{"compound": "molybdenum nitride (MoN)", "space_group": "#194", "system": "(0001)-plane biaxial strain: -0.8%", "method": "SevenNet-l3i5 (machine-learned potential)", "energy relative to the unstrained cell [meV/atom]": 2.473, "mean in-plane stress, positive in tension [GPa]": -4.961}
{"compound": "AlBN2", "space_group": "#160", "system": "+1% equibiaxial strain in (0001), other strain components zero", "method": "DFT (LDA)", "energy relative to the unstrained cell [meV/atom]": 3.028, "mean in-plane stress, positive in tension [GPa]": 6.082}
{"compound": "SnMg2GeO6", "space_group": "#146", "system": "sheared by +4.5% between the [1-100] and [0001] axes", "method": "rigid-ion Morse (force field)", "energy relative to the unstrained cell [meV/atom]": 3.811, "shear stress [GPa]": 2.503}
{"compound": "α-SnO", "system": "(001)-plane biaxial strain: +2.4%", "method": "optB88-vdW", "energy relative to the unstrained cell [meV/atom]": 9.274, "mean in-plane stress, positive in tension [GPa]": 3.105}
{"compound": "barium strontium titanium oxide (BaSrTi2O6)", "space_group": "#123", "system": "-3% [001] uniaxial strain", "method": "rigid-ion Morse (force field)", "energy relative to the unstrained cell [meV/atom]": 5.798, "uniaxial stress, positive in tension [GPa]": -5.105}
{"compound": "WMoSe4", "system": "sheet, +1% biaxial strain in its plane", "method": "Stillinger-Weber (force field)", "energy relative to the unstrained cell [meV/atom]": 2.782, "mean in-plane stress, positive in tension [N/m]": 1.392}
{"compound": "TaWN2", "space_group": "Cm", "system": "+1.6% biaxial strain in the (001) plane, other dimensions held", "method": "MACE-MPA-0 (machine-learned potential)", "energy relative to the unstrained cell [meV/atom]": 9.244, "mean in-plane stress, positive in tension [GPa]": 7.391}
{"compound": "Hf4Se3S5", "system": "free-standing 2D crystal, under an in-plane biaxial strain of +1.2%", "method": "SevenNet-0 (machine-learned potential)", "energy relative to the unstrained cell [meV/atom]": 2.646, "mean in-plane stress, positive in tension [N/m]": 0.881}